DFT results

crystal	space group	case	functional	remark	result	experiment
WRu	Pmma	-	HSE	-	E_f 0.10 eV/atom	-
Ni3 Pt1 Sc2	R3̄m, no. 166	-	SevenNet-l3i5 (machine-learned potential)	-	E_f -0.70 eV/atom	-
La1 S3 Sc1	Cmcm, no. 63	-	GGA-PBEsol	-	lowest optical phonon frequency at Γ (imaginary shown as negative) 85.14 cm⁻¹	-
Ga1 Pt2 Ti1	P6₃/mmc, no. 194	-	HSE	-	calculated energy band gap 0.00 eV	-
Al1 Bi1 In1 P1	P222₁, no. 17	-	r²SCAN	without LO-TO splitting	highest Γ-point phonon frequency 362 cm⁻¹	-
A15 Nb₃Pt	Pm3̄n, no. 223	-	RPA@r2SCAN	-	E_f -0.43 eV/atom	-
Al2 Ga1 N3	I4̄m2, no. 119	+2.4% uniaxial strain along [100]	PET-OMat-S (machine-learned potential)	-	E_strained − E_unstrained 5.790 meV/atom; σ (uniaxial, tension positive) 6.943 GPa	-
VTa2	P-3m1	-	PBEsol+DMFT	-	maximum PM-phase persistent d-shell moment 0.507 μ_B; largest equal-time local magnetic moment of any d shell 1.929 μ_B; quasiparticle mass enhancement factor m*/mb 1.252	-
Cs1 Na1 Te1	P6̄m2, no. 187	-	HSE	-	elastic stiffness c13 4.50 GPa; elastic stiffness c33 20.50 GPa; elastic stiffness c44 5.32 GPa; Hill-averaged Poisson ratio 0.272; longitudinal wave velocity of the polycrystalline aggregate 2.578 km/s; isotropic aggregate VS 1.443 km/s	-
ZnMoN2	P63mc	-	r²SCAN	-	V/N 10.5 A^3/atom	-
Al2 Ni1 Pt1	P4/mmm, no. 123	-	PBEsol+DMFT	-	maximum PM-phase persistent d-shell moment 0.046 μ_B; largest equal-time local magnetic moment of any d shell 0.928 μ_B; quasiparticle mass enhancement factor m*/mb 1.076	-
B1 Hf4 N3	Pm3̄m, no. 221	-	PET-OMAD-S (machine-learned potential)	-	Voigt–Reuss–Hill shear modulus 159.6 GPa; polycrystalline Young's modulus (Hill) 390.4 GPa; elastic stiffness c11 516.3 GPa; elastic stiffness c12 94.56 GPa; elastic stiffness c44 132.3 GPa; Hill-averaged Poisson ratio 0.223	-
Co₄N (tetracobalt nitride)	Pm3̄m, no. 221	-3% biaxial strain in the (111) plane	r2SCAN+SOC	-	total magnetic moment per atom 1.33 μ_B/atom	-
Ca1 K2 O4 Pb1	P2/m, no. 10	-	HSE	-	calculated minimum direct energy gap 2.877 eV	-
SrNbNO2	I4cm	-	HISS	-	V/N 13.2 A^3/atom	-
Al1 La2 Lu1 O6	P2₁/c, no. 14	-	optB86b-vdW	doubtful: it includes the strain energy of another functional's geometry	E_f -3.63 eV/atom	-
Bi2 S2 Te1	C2/m, no. 12	+1.5% uniaxial strain along [100]	N12	-	calculated minimum direct energy gap 1.172 eV	-
Co2 Cu2 Ti1	I4/mmm, no. 139	-	PBEsol+DMFT	-	maximum PM-phase persistent d-shell moment 1.044 μ_B; largest equal-time local magnetic moment of any d shell 1.659 μ_B; quasiparticle mass enhancement factor m*/mb 3.687	-
Bi2 Hf1 Mg1 O6	R3, no. 146	+3% shear strain between [11-20] and [0001]	HSE	-	lowest optical phonon frequency at Γ (imaginary shown as negative) 67.83 cm⁻¹	-
α-YSF	P4/nmm	-	GGA-PBEsol	without LO-TO splitting	highest Γ-point phonon frequency 358 cm⁻¹	-
P (phosphorus)	Amm2, no. 38	+1% biaxial strain in the (001) plane	HSE06+D3(BJ)	-	calculated energy band gap 1.60 eV	unstrained P (black phosphorus): band gap = 0.31 eV (direct, bulk)
Bi1 In4 S4 Sb3	P1, no. 1	-	HSE06+D3(BJ)	-	E_f -0.42 eV/atom	-
B2 Fe1 Rh1 Sr1	I4̄m2, no. 119	-	HSE	doubtful: a missing or small moment may come from starting with too little spin, or none	E_f -0.12 eV/atom	-
Be1 Cd1 Te4 Zn2	R3m, no. 160	-	r²SCAN	-	lowest optical phonon frequency at Γ (imaginary shown as negative) 28.85 cm⁻¹; average high-frequency dielectric constant 7.549; mean long-wavelength refractive index 2.748	-